{"formula": "TiCu₆Al₆", "sg": "C2/m", "case": "neutral antisite Cu on the Al sublattice (Cu_Al) (site 1 of 3), 26-atom simulation cell", "xc": "DFT (r2SCAN)", "mean radial displacement of the defect's first coordination shell (positive outward) [Å]": -0.032, "maximum change in position of a host atom [Å]": 0.082}
{"formula": "ZrNb₂N₃", "sg": "R32", "case": "neutral antisite Zr on the Nb sublattice (Zr_Nb) (site 2 of 2), 48-atom simulation cell", "xc": "DFT (r2SCAN)", "mean radial displacement of the defect's first coordination shell (positive outward) [Å]": 0.024, "maximum change in position of a host atom [Å]": 0.034}
{"formula": "Sc₆SiAs₂Se₃", "sg": "C2/m", "case": "neutral Se vacancy defect (Vac_Se) (site 2 of 2), 36-atom simulation cell", "xc": "DFT (r2SCAN)", "mean radial displacement of the defect's first coordination shell (positive outward) [Å]": 0.022, "maximum change in position of a host atom [Å]": 0.040}
{"formula": "ordered In₀.₈Ga₀.₂P₀.₈As₀.₂", "sg": "I4̄m2", "case": "neutral In vacancy defect (Vac_In) (next to 4 P), 30-atom simulation cell", "xc": "DFT (r2SCAN)", "mean radial displacement of the defect's first coordination shell (positive outward) [Å]": -0.086, "maximum change in position of a host atom [Å]": 0.199}
{"formula": "Hf₃TaNb₃C₇", "sg": "Cm", "case": "neutral C vacancy defect (Vac_C) (site 5 of 7), 42-atom simulation cell", "xc": "DFT (r2SCAN)", "mean radial displacement of the defect's first coordination shell (positive outward) [Å]": 0.119, "maximum change in position of a host atom [Å]": 0.164}
{"formula": "ScAgGa", "sg": "P6̄m2", "case": "neutral Sc vacancy defect (Vac_Sc), 36-atom simulation cell", "xc": "DFT (r2SCAN)", "mean radial displacement of the defect's first coordination shell (positive outward) [Å]": -0.027, "maximum change in position of a host atom [Å]": 0.142}
{"formula": "Ge₄Bi₃InTe₁₀", "sg": "Pm", "case": "neutral Te vacancy defect (Vac_Te) (site 5 of 10), 36-atom simulation cell", "xc": "r2SCAN+rVV10", "mean radial displacement of the defect's first coordination shell (positive outward) [Å]": -0.243, "maximum change in position of a host atom [Å]": 1.176}
{"formula": "Hf₅NbN₆", "sg": "P6̄m2", "case": "neutral Nb vacancy defect (Vac_Nb), 48-atom simulation cell", "xc": "DFT (r2SCAN)", "mean radial displacement of the defect's first coordination shell (positive outward) [Å]": 0.089, "maximum change in position of a host atom [Å]": 0.113}
{"formula": "CrRu₂Zn", "sg": "P4/mmm", "case": "neutral antisite Cr on the Zn sublattice (Cr_Zn), 32-atom simulation cell", "xc": "DFT (r2SCAN)", "mean radial displacement of the defect's first coordination shell (positive outward) [Å]": -0.022, "maximum change in position of a host atom [Å]": 0.066}
{"formula": "Al₆N₄PSb", "sg": "Cm", "case": "neutral Al vacancy defect (Vac_Al) (site 1 of 6), 24-atom simulation cell", "xc": "DFT (r2SCAN)", "mean radial displacement of the defect's first coordination shell (positive outward) [Å]": 0.271, "maximum change in position of a host atom [Å]": 1.718}
{"formula": "IrNiCu2Al4", "sg": "Cmm2", "case": "neutral Ir vacancy, 32-atom cell", "xc": "DFT (r2SCAN)", "mean radial displacement of the defect's first coordination shell (positive outward) [Å]": -0.040, "maximum change in position of a host atom [Å]": 0.117}
{"formula": "FeCo₈S₈", "sg": "Fm3̄m", "case": "neutral S vacancy defect (Vac_S) (5-fold site), 34-atom simulation cell", "xc": "DFT-PBEsol", "mean radial displacement of the defect's first coordination shell (positive outward) [Å]": 0.021, "maximum change in position of a host atom [Å]": 0.135}
{"formula": "Y3AgIn5", "sg": "P31m", "case": "neutral In vacancy (9-fold site), 27-atom cell", "xc": "DFT (r2SCAN)", "mean radial displacement of the defect's first coordination shell (positive outward) [Å]": -0.099, "maximum change in position of a host atom [Å]": 0.193}
{"formula": "CoZnSnO₄", "sg": "Imma", "case": "neutral antisite Sn on the Co sublattice (Sn_Co), 28-atom simulation cell", "xc": "DFT (r2SCAN)", "mean radial displacement of the defect's first coordination shell (positive outward) [Å]": -0.031, "maximum change in position of a host atom [Å]": 0.108}
{"formula": "NbCl₂I₂", "sg": "Immm", "case": "neutral antisite I on the Cl sublattice (I_Cl), 40-atom simulation cell", "xc": "r2SCAN+D3(BJ)", "mean radial displacement of the defect's first coordination shell (positive outward) [Å]": 0.112, "maximum change in position of a host atom [Å]": 0.114}
{"formula": "LaRuPd₂Al₄", "sg": "R3̄m", "case": "neutral La vacancy defect (Vac_La), 32-atom simulation cell", "xc": "DFT (r2SCAN)", "mean radial displacement of the defect's first coordination shell (positive outward) [Å]": -0.109, "maximum change in position of a host atom [Å]": 0.118}
{"formula": "Sc₄InAlN₆", "sg": "Pm", "case": "neutral Sc vacancy defect (Vac_Sc) (site 1 of 4), 24-atom simulation cell", "xc": "DFT (r2SCAN)", "mean radial displacement of the defect's first coordination shell (positive outward) [Å]": 0.144, "maximum change in position of a host atom [Å]": 0.163}
{"formula": "ordered MoS₁.₅Te₀.₅", "sg": "Pmc2₁", "case": "neutral S vacancy defect (Vac_S) (site 3 of 3), 24-atom simulation cell", "xc": "r2SCAN+rVV10", "mean radial displacement of the defect's first coordination shell (positive outward) [Å]": -0.020, "maximum change in position of a host atom [Å]": 0.054}
{"formula": "Sc3In2AlN6", "sg": "P2/m", "case": "neutral N vacancy (next to 2 In and 4 Sc), 24-atom cell", "xc": "DFT (r2SCAN)", "mean radial displacement of the defect's first coordination shell (positive outward) [Å]": 0.003, "maximum change in position of a host atom [Å]": 0.201}
{"formula": "Ga₃Al₃N₅P", "sg": "Pm", "case": "neutral N vacancy defect (Vac_N) (site 5 of 5), 24-atom simulation cell", "xc": "DFT (r2SCAN)", "mean radial displacement of the defect's first coordination shell (positive outward) [Å]": -0.012, "maximum change in position of a host atom [Å]": 0.197}
{"formula": "MgScZr₂", "sg": "Pmm2", "case": "neutral Zr vacancy defect (Vac_Zr) (next to 2 Mg, 4 Sc and 6 Zr), 32-atom simulation cell", "xc": "DFT (r2SCAN)", "mean radial displacement of the defect's first coordination shell (positive outward) [Å]": 0.002, "maximum change in position of a host atom [Å]": 0.118}
{"formula": "Zn2STe", "sg": "R3m", "case": "neutral S vacancy (site 2 of 2), 32-atom cell", "xc": "DFT (r2SCAN)", "mean radial displacement of the defect's first coordination shell (positive outward) [Å]": -0.175, "maximum change in position of a host atom [Å]": 1.201}
{"formula": "HfZr₃NbN₅", "sg": "I4mm", "case": "neutral antisite Nb on the Hf sublattice (Nb_Hf), 50-atom simulation cell", "xc": "DFT (r2SCAN)", "remark": "doubtful: the cells may differ in a second way, such as a distortion that only some of them made, so their differences needn't come from the stated change", "mean radial displacement of the defect's first coordination shell (positive outward) [Å]": 0.054, "maximum change in position of a host atom [Å]": 0.129}
{"formula": "Zr2CuAs4", "sg": "P-4m2", "case": "neutral Zr-on-Cu antisite, 28-atom cell", "xc": "DFT (r2SCAN)", "mean radial displacement of the defect's first coordination shell (positive outward) [Å]": 0.140, "maximum change in position of a host atom [Å]": 0.156}
{"formula": "K2Li2HfSe4", "sg": "C2/m", "case": "neutral Se vacancy (3-fold site), 27-atom cell", "xc": "DFT (r2SCAN)", "mean radial displacement of the defect's first coordination shell (positive outward) [Å]": 0.278, "maximum change in position of a host atom [Å]": 0.457}
{"formula": "Ba₂RhIr₃Sn₄", "sg": "P4̄m2", "case": "neutral antisite Rh on the Sn sublattice (Rh_Sn) (site 1 of 3), 30-atom simulation cell", "xc": "DFT (r2SCAN)", "mean radial displacement of the defect's first coordination shell (positive outward) [Å]": -0.045, "maximum change in position of a host atom [Å]": 0.057}
{"formula": "alpha-K₂ZnBr₄", "case": "neutral K vacancy defect (Vac_K) (site 2 of 2), 28-atom simulation cell", "xc": "DFT-PBEsol", "mean radial displacement of the defect's first coordination shell (positive outward) [Å]": 0.030, "maximum change in position of a host atom [Å]": 0.418}
{"formula": "Au3Ag12In", "sg": "P4/mmm", "case": "neutral Au vacancy (site 1 of 2), 32-atom cell", "xc": "DFT (r2SCAN)", "mean radial displacement of the defect's first coordination shell (positive outward) [Å]": -0.029, "maximum change in position of a host atom [Å]": 0.058}
{"formula": "CuZnRhO₄", "sg": "Imma", "case": "neutral Cu vacancy defect (Vac_Cu), 28-atom simulation cell", "xc": "DFT (r2SCAN)", "mean radial displacement of the defect's first coordination shell (positive outward) [Å]": 0.156, "maximum change in position of a host atom [Å]": 0.166}
{"formula": "RuNi₆Zn", "sg": "P4/mmm", "case": "neutral Zn vacancy defect (Vac_Zn), 32-atom simulation cell", "xc": "DFT (r2SCAN)", "mean radial displacement of the defect's first coordination shell (positive outward) [Å]": -0.061, "maximum change in position of a host atom [Å]": 0.071}
{"formula": "Ru₃Co", "sg": "P6̄m2", "case": "neutral antisite Co on the Ru sublattice (Co_Ru) (next to 3 Co and 9 Ru), 36-atom simulation cell", "xc": "DFT (r2SCAN)", "mean radial displacement of the defect's first coordination shell (positive outward) [Å]": -0.014, "maximum change in position of a host atom [Å]": 0.050}
{"formula": "ordered In₀.₈₇₅Ga₀.₁₂₅Se₀.₇₅S₀.₂₅", "sg": "P3m1", "case": "neutral antisite Ga on the In sublattice (Ga_In) (site 7 of 7), 48-atom simulation cell", "xc": "r2SCAN+D3(BJ)", "mean radial displacement of the defect's first coordination shell (positive outward) [Å]": -0.153, "maximum change in position of a host atom [Å]": 0.182}